Calculated properties

Compound  System  Functional  Remark  ΔE‡ from the separately adsorbed reactants [eV]
the reaction CH3OH* + O* → CH3O* + OH* on Mo(111)  -  optB88-vdW//rev-vdW-DF2  the same calculation in rev-vdW-DF2 missed its lab check; a lower minimum lies just before the saddle; the top lies below the separated reactants or products  -0.31
CHC(CF<sub>3</sub>)O* + O* → CC(CF<sub>3</sub>)O* + OH* on Rh(111)  -  r2SCAN+rVV10//rev-vdW-DF2  the same calculation in rev-vdW-DF2 missed its lab check; the slab's lower magnetic state isn't used  1.50
the reaction CH2C(C)CH* + O* → CH2C(C)C* + OH* on Ru(10-15)  -  r2SCAN+rVV10//rev-vdW-DF2  the same calculation in rev-vdW-DF2 missed its lab check  1.58
H transfer from adsorbed CH<sub>3</sub>OH to adsorbed acac, giving Hacac* + CH<sub>3</sub>O*, on Ir(111)  Hacac: acetylacetone (enol), acac: acetylacetonate  RPBE//rev-vdW-DF2  the top lies below the separated reactants or products  0.31
the reaction TiF4* + AlI2* → AlFI2* + TiF3* on Al-terminated Al3Ti(110)  -  optB88-vdW//rev-vdW-DF2  the same calculation in rev-vdW-DF2 missed its lab check  0.64